Computed values

1. reaction GeCl2(OH)2(g) → GeCl2(OH)(g) + OH(g): PBE0-D3(BJ)//ωB97X-D3(BJ) (remark: not checked against measurements) bond dissociation energy at 0 K 4.08 eV
2. HfO2 in Pca21, interstitial H, charge -1, C1 symmetry, local vibrational mode: the 3rd highest of 3: RPBE at r2SCAN's lattice harmonic wavenumber (96-site cell, one k-point) 1085 cm-1
3. free pair of neutral ruthenium and thallium atoms, lowest electronic state found, spin-unrestricted: scalar-relativistic LDA (remark: unlike r2SCAN's) net number of unpaired spins (1.8 Å apart) 1, net number of unpaired spins (2 Å apart) 1
4. gas-phase reaction Rh(iPr-amd)3 + H2 → RhH(iPr-amd)2 + HiPr-amd, iPr-amd: N,N'-diisopropylacetamidinato: transition-state theory on ωB97M(2)//PBE0-D3(BJ) (remark: not checked against measurements; oxidative addition wasn't searched) log10 of the rate per molecule in s⁻¹ under 100 Pa of the co-reactant (200 °C) -10.7, log10 of the rate per molecule in s⁻¹ under 100 Pa of the co-reactant (300 °C) -8.0, log10 of the rate per molecule in s⁻¹ under 100 Pa of the co-reactant (400 °C) -6.2
5. amorphous SiO2 of ordinary density, built by bond switching, one H2 molecule, at one cell's bottleneck, centred 2.53 Å from the nearest atom of the undisturbed glass, closest contact H to O 2.58 Å: PBE0-D3(BJ) on r2SCAN+rVV10 geometries (remark: the same calculation in r2SCAN+rVV10 missed its lab check on average over such films; the glass is a bond-switching model) barrier to permeation (highest point of the easiest path through the glass, relative to the free gas) 0.03 eV, barrier to diffusion (highest point of the easiest path through the glass, relative to the lowest site) 0.18 eV
6. InGaZnO4 (amorphous), Ga atom (bonded to 4 O; 3.12 Å from the defect) at interstitial H (charge -1; as H on metal; nearest metals In at 1.9 Å, Ga at 2.0 Å, Zn at 2.6 Å, Ga at 3.1 Å and Zn at 3.4 Å): r²SCAN (remark: not checked against measurements; a learned potential made the glass; usually not the lowest form at this charge; without the cell's charged background, about 0.2 eV higher per unit of positive charge; with the core hole its sign may differ) initial-state Ga 1s binding-energy shift (relative to its element's mean in the defect-free film) -0.29 eV, initial-state Ga 1s binding-energy shift (relative to the same atom without the defect) -0.08 eV
7. PtCl2(CO) + H2 → PtH2Cl2(CO) (gas phase, oxidative addition): transition-state theory with Eckart tunneling on PW6B95-D3(BJ)//ωB97X-D3(BJ) (remark: the same calculation in ωB97M-V missed its lab check on rates; overstated, as the saddle lies below the reactants; may be far slower at low pressure) log10 of the rate constant in cm³ molecule⁻¹ s⁻¹ (100 °C, high-pressure limit) -12.6, log10 of the rate constant in cm³ molecule⁻¹ s⁻¹ (200 °C, high-pressure limit) -12.3, log10 of the rate constant in cm³ molecule⁻¹ s⁻¹ (300 °C, high-pressure limit) -12.2, log10 of the rate constant in cm³ molecule⁻¹ s⁻¹ (400 °C, high-pressure limit) -12.0
8. SiO2 on the polar planes of SiC (4H polytype, model 3), C atom (bonded to 4 Si at 1.88 Å; 6.4 Å into the 4H-SiC from the interface at the Si face (0001) of 4H-SiC) in a stack: r2SCAN ΔSCF on HSE06 geometries (remark: atoms' shifts narrowly missed their lab check; one small model of the interface) core-level C 1s binding-energy shift (relative to the mean line inside the 4H-SiC) -0.02 eV
9. bare Ru(0001) surface, reaction RuCpEt(CO)2 → Ru(C5H5)Et(CO)* + CO* (RuCpEt(CO)2 = dicarbonyl(cyclopentadienyl)(ethyl)ruthenium) at a full inhibitor layer of bis(dimethylamino)dimethylsilane (bound by SiMe2(NMe2)2 → SiC6H17N2* + ½ H2; 1.9 per nm²), 1.57 nm² cell: optB88-vdW//r2SCAN+rVV10 (remark: not checked against measurements; the inhibitors move aside, over an unknown barrier) reaction energy (from the separated reactants to the adsorbed products) -0.64 eV
10. pristine Co(0001), surface Co atom (bonded to 9 Co, and to 2 C of the adsorbate; 0.1 Å above the adsorbate-free surface's top heavy atom) beside the adsorbed product of the step aniline → NHPh* + H* (aniline dissociates at a bond to H), coverage 1.19 per nm²: PBEsol ΔSCF on r2SCAN+rVV10 geometries (remark: its lab check passed, but had no case like this; its calibration, in a metal, may not carry over; the product may have lower forms; about the mean of a spin-split line) core-level Co 2p3/2 binding energy (from the Fermi level, calibrated to one measured line) 778.24 eV
11. clean GaAs(001) beta2(2x4), reaction SiH4(g) → SiH3* + H* (dissociative adsorption; SiH3 goes to the As atom and H to the Ga atom) at a threefold atom at the trench's edge and the dimer atom that it bears (bare Ga and bare As), 2.55 nm² cell: HSE06-D3(BJ)//r2SCAN+rVV10 (remark: not checked against measurements) adsorption energy before reaction (negative if bound) -0.47 eV, reaction energy (from the separated reactants to the product) -0.86 eV
12. amorphous Si3N4 film surface with NH2 and NH site densities of 4.3 and 4.3 nm⁻², respectively, reaction NH2* + OctSH → C8H17S* + NH3 (OctSH = 1-octanethiol), 2.33 nm² cell: rev-vdW-DF2//r2SCAN+rVV10 (remark: not checked against measurements; its edge-sharing tetrahedra may be unusually reactive; one patch of a glass that a learned potential made; the slab has a lower form) reaction energy (from the separated reactants to the adsorbed products) -0.92 eV, reaction energy (from the separated reactants to the separated products) -0.42 eV, desorption energy of the gaseous product 0.50 eV
13. missing O atom near the SiO2-on-Si3N4 interface, 0.2 Å into the amorphous Si3N4 from interface 1: HSE (remark: one site in one model; shallow levels aren't counted; the carrier is trapped on other atoms nearby) stable charge with the Fermi level at the VBM of amorphous Si3N4 0.00 e, stable charge with the Fermi level at the CBM of amorphous Si3N4 -1 e
14. gas-phase reaction CHCCHO → CHCCO + H: RPBE//PBE0-D3(BJ) reaction enthalpy at 298 K 319.0 kJ/mol
15. TiN(111)/orthorhombic Hf0.5Zr0.5O2/TiN(111) stack, model's 3 O atoms bonded to three Ti and one Zr in the orthorhombic Hf0.5Zr0.5O2 in a stack: PBEsol on r2SCAN geometries (remark: atoms' shifts narrowly missed their lab check; one small model of the interface; the stack's own moments are left out; the shift's zero is unsure by a few tenths of an eV) mean initial-state O 1s binding-energy shift (relative to the mean line 3 to 5.5 Å from the metal in the orthorhombic Hf0.5Zr0.5O2) 0.04 eV, lowest initial-state O 1s binding-energy shift (relative to the mean line 3 to 5.5 Å from the metal in the orthorhombic Hf0.5Zr0.5O2) -0.04 eV, highest initial-state O 1s binding-energy shift (relative to the mean line 3 to 5.5 Å from the metal in the orthorhombic Hf0.5Zr0.5O2) 0.10 eV
16. formation of [Fe(C3H4N2)(H2O)5]²⁺ from [Fe(H2O)6]²⁺ and C3H4N2 in aqueous solution with release of H2O, ligand, in any protonation state: pyrazole: r2SCAN-D4/SMD//B3LYP-D4 with 12 explicit outer waters (remark: the same calculation in ωB97M-V/SMD missed its lab check; the method's mean absolute error on like measurements is 1.9 log units) log10 of the binding constant at 25 °C 2.8
17. Br-terminated Si(100)-(2×1), one Br per dimer atom, etch step (*Si)2(*SiBr)SiBr + HBr(g) → (*Si)(*SiBr)SiBr2 + *SiH (HBr breaking the Si-Si back bond), 1.18 nm² cell: r2SCAN+rVV10 (remark: not checked against measurements; other bonds change too; the product probably lies well above its usual form) reaction energy (from the separated reactants to the product) 1.07 eV
18. orthorhombic Hf0.5Zr0.5O2(100) film on an amorphous SiO2 substrate, Hf atom (bonded to 7 O at 2.06 to 2.26 Å; 3.7 Å into the orthorhombic Hf0.5Zr0.5O2 from the interface) in a stack: PBEsol ΔSCF on HSE06 geometries (remark: atoms' shifts narrowly missed their lab check; one small model of the interface; the alloy is an ordered stand-in; the frozen core made Hf's shifts 21% too large in test molecules) core-level Hf 4f binding-energy shift (relative to the mean line inside the orthorhombic Hf0.5Zr0.5O2) -0.01 eV, initial-state part of the Hf 4f shift (relative to the mean line inside the orthorhombic Hf0.5Zr0.5O2) -0.03 eV, final-state (screening) part of the Hf 4f shift (relative to the mean line inside the orthorhombic Hf0.5Zr0.5O2) 0.02 eV
19. clean TiN (100) facet, reaction benzaldehyde → C7H5O* + H* (by C-H scission, with the H going to the surface's N), 1.16 nm² cell: RPBE//r2SCAN+rVV10 (remark: r2SCAN+rVV10 missed its lab check on barriers) activation barrier (from the adsorbed state) 1.14 eV, transition-state energy (relative to the separated reactants) 1.03 eV
20. the gas-phase reaction Al(CH3)I2 → AlI2 + CH3: a collision-limit estimate on CCSD(T)//PBE0-D3(BJ) with Lindemann falloff (remark: not checked against measurements) log10 of an upper bound on the rate constant in s⁻¹ (300 °C, in 100 Pa of N2) -12.7
21. amorphous HfO2 layer between (001)-oriented TiN electrodes with an additional 5.2 oxygen atoms per square nanometre, Ti atom (bonded to 5 N at 2.04 to 2.14 Å and 1 Cl at 2.42 Å; bonded to the added Cl; in the electrode's outer plane) at Cl on O's site (2.3 Å into the amorphous HfO2 from the electrode's outer plane) in a stack: LAK ΔSCF on r2SCAN geometries (remark: atoms' shifts narrowly missed their lab check; one small model of the interface; the stack has a lower, rebuilt form) core-level Ti 2p3/2 binding energy (from the Fermi level, calibrated to one measured line) 455.47 eV, core-level Ti 2p binding-energy shift (relative to the mean line inside the electrode without the defect) 0.54 eV
22. substrate-free Hf0.5Zr0.5O2 film with a thickness of 8 cation layers, cut parallel to the (101) plane of the polar Pca21 crystal, polar axis c, Hf and Zr in alternate planes, at -1.5% biaxial strain, with 1 × (OH⁻ added on the positive face and H⁺ added on the negative face) per 36 Å² cell: HSE06 on r2SCAN+rVV10 geometries (remark: not checked against measurements; rough, as the bare film leaves this phase) energy change from the bare film (per pair of charges put on the faces, taking up H2O, negative if favorable) -2.820 eV
23. β-Ga2O3 in C2/m, tetrahedral Ga site: GGA-PBEsol on-site force constant of Ga (softest direction) 18.0 eV/Å², on-site force constant of Ga (intermediate direction) 22.8 eV/Å², on-site force constant of Ga (stiffest direction) 25.0 eV/Å²
24. free pair of neutral hydrogen and xenon atoms, lowest electronic state found, classical scattering by the repulsive part of the potential, H striking Xe at rest, by laboratory energy: scalar-relativistic r2SCAN (remark: not checked against measurements) nuclear stopping cross section (at 101 eV) 2.04 eV Å², nuclear stopping cross section (at 302 eV) 2.73 eV Å², nuclear stopping cross section (at 1008 eV) 3.30 eV Å², nuclear stopping cross section (at 3023 eV) 3.19 eV Å²